When the gas-phase dissociative electron attachment e⁻ + TiCl3(NH3) → TiCl2(NH3) + Cl⁻ is calculated with B2GP-PLYP-D3(BJ)//ωB97X-D3(BJ) (remark: not checked against measurements), the 0 K thermochemical threshold energy is 0.99 eV.
We ran B2GP-PLYP-D3(BJ)//ωB97X-D3(BJ) on the gas-phase dissociative electron attachment e⁻ + Rh(Me-amd)(cod) → Rh(cod) + Me-amd⁻ (Me-amd: N,N'-dimethylacetamidinato, cod: 1,5-cyclooctadiene) (remark: not checked against measurements) and found that its 0 K thermochemical threshold energy is 2.37 eV.
When the gas-phase dissociative electron attachment e⁻ + AlMe2Et → AlMeEt⁻ + CH3 is calculated with r²SCAN-D4//ωB97X-D3(BJ) (remark: not checked against measurements), the 0 K thermochemical threshold energy is 2.46 eV.
When dissociative electron ionisation of isolated Pt(OH) (products: Pt⁺, OH, 2 e⁻) is calculated with ωB97M-V//ωB97X-D3(BJ) (remark: not checked against measurements), the 0 K thermochemical threshold energy is 11.59 eV.
When dissociative electron ionisation of an isolated C3F3 molecule into CF2C⁺, neutral CF and 2 outgoing electrons (parent molecule: trifluoropropargyl radical) is calculated with PBE0-D3(BJ)//ωB97X-D3(BJ) (remark: not checked against measurements), the 0 K thermochemical threshold energy is 16.41 eV.
When the electron-induced loss of a singly charged chlorine cation from gas-phase ZrOCl leaving neutral ZrO and 2 free electrons is calculated with B2GP-PLYP-D3(BJ)//ωB97X-D3(BJ) (remark: not checked against measurements; a ground state's spin is unsure), the 0 K thermochemical threshold energy is 17.74 eV.
We ran B2GP-PLYP-D3(BJ)//ωB97X-D3(BJ) on the gas-phase ion-pair formation e⁻ + SH(NMe2) → SH⁻ + NMe2⁺ + e⁻ (remark: not checked against measurements; a ground state's spin is unsure; the ion is taken intact, though it has a lower isomer) and found that its 0 K thermochemical threshold energy is 9.08 eV.
When the gas-phase dissociative electron attachment e⁻ + NbCl4(NHMe) → NbCl3(NHMe)⁻ + Cl is calculated with ωB97M-V//ωB97X-D3(BJ) (remark: not checked against measurements), the 0 K thermochemical threshold energy is 1.13 eV.
We ran B2GP-PLYP-D3(BJ)//ωB97X-D3(BJ) on the gas-phase ion-pair formation e⁻ + Mg(NMe2)2 → Mg(NMe2)⁺ + NMe2⁻ + e⁻ (remark: not checked against measurements; a ground state's spin is unsure) and found that its 0 K thermochemical threshold energy is 9.24 eV.
We ran CCSD(T)//ωB97X-D3(BJ) on the gas-phase dissociative ionization e⁻ + Rh(allyl)(CO) → Rh(CO) + allyl⁺ + 2 e⁻ (remark: not checked against measurements) and found that its 0 K thermochemical threshold energy is 11.15 eV.
When the gas-phase dissociative ionization e⁻ + EtCHO → CH2CHO + CH3⁺ + 2 e⁻ (parent molecule: propanal) is calculated with B2GP-PLYP-D3(BJ)//ωB97X-D3(BJ) (remark: this method's mean absolute error is over its lab check's limit), the 0 K thermochemical threshold energy is 13.26 eV.
When dissociative electron attachment to gas-phase Fe(NO) giving Fe⁻ + NO is calculated with ωB97M-V//ωB97X-D3(BJ) (remark: not checked against measurements; a ground state's spin is unsure; spin-contaminated), the 0 K thermochemical threshold energy is 0.68 eV.
We ran B2GP-PLYP-D3(BJ)//ωB97X-D3(BJ) on the gas-phase ion-pair formation e⁻ + AuCl(CNMe) → AuCl⁻ + CNMe⁺ + e⁻ (CNMe: methyl isocyanide) (remark: not checked against measurements) and found that its 0 K thermochemical threshold energy is 12.11 eV.
We ran PBE0-D3(BJ)//ωB97X-D3(BJ) on the electron-induced loss of a singly charged chlorine cation from gas-phase CoCl2 leaving neutral CoCl and 2 free electrons (remark: not checked against measurements) and found that its 0 K thermochemical threshold energy is 17.22 eV.
When the gas-phase dipolar dissociation e⁻ + TaCl5(PH3) → TaCl5⁻ + PH3⁺ + e⁻ is calculated with PBE0-D3(BJ)//ωB97X-D3(BJ) (remark: not checked against measurements), the 0 K thermochemical threshold energy is 7.91 eV.
We ran PBE0-D3(BJ)//ωB97X-D3(BJ) on the gas-phase ion-pair formation e⁻ + InCl2(Me-amd) → InCl(Me-amd)⁺ + Cl⁻ + e⁻ (Me-amd: N,N'-dimethylacetamidinato) (remark: not checked against measurements) and found that its 0 K thermochemical threshold energy is 6.84 eV.
We ran B2GP-PLYP-D3(BJ)//ωB97X-D3(BJ) on the gas-phase dissociative ionization e⁻ + AuMe(C2H4) → Au(C2H4) + CH3⁺ + 2 e⁻ (remark: not checked against measurements) and found that its 0 K thermochemical threshold energy is 13.07 eV.
We ran r²SCAN-D4//ωB97X-D3(BJ) on the gas-phase dissociative ionization e⁻ + GeMeI2 → GeI2⁺ + CH3 + 2 e⁻ (remark: not checked against measurements) and found that its 0 K thermochemical threshold energy is 10.18 eV.
When the gas-phase dissociative ionization e⁻ + Si(vinyl)Cl → SiCl + C2H3⁺ + 2 e⁻ is calculated with ωB97M-V//ωB97X-D3(BJ) (remark: not checked against measurements), the 0 K thermochemical threshold energy is 12.11 eV.
We ran ωB97M-V//ωB97X-D3(BJ) on the gas-phase dissociative ionization e⁻ + SiH2(NEt2)2 → SiH(NEt2)2 + H⁺ + 2 e⁻ (remark: not checked against measurements) and found that its 0 K thermochemical threshold energy is 17.43 eV.
We ran PBE0-D3(BJ)//ωB97X-D3(BJ) on the gas-phase dissociative electron attachment e⁻ + P(vinyl)2 → P(vinyl)⁻ (rearranged) + C2H3 (remark: not checked against measurements) and found that its 0 K thermochemical threshold energy is 2.45 eV.
We ran r²SCAN-D4//ωB97X-D3(BJ) on the gas-phase dissociative electron attachment e⁻ + GePhCl3 → GePhCl2 + Cl⁻ (remark: not checked against measurements) and found that its 0 K thermochemical threshold energy is 0.31 eV.
When the gas-phase ion-pair formation e⁻ + SiH3(OtBu) → SiH3⁻ + OtBu⁺ (rearranged) + e⁻ is calculated with PBE0-D3(BJ)//ωB97X-D3(BJ) (remark: not checked against measurements), the 0 K thermochemical threshold energy is 9.06 eV.
When the gas-phase dissociative electron attachment e⁻ + Sn(iPr) → Sn⁻ + iPr is calculated with PBE0-D3(BJ)//ωB97X-D3(BJ) (remark: not checked against measurements), the 0 K thermochemical threshold energy is 0.54 eV.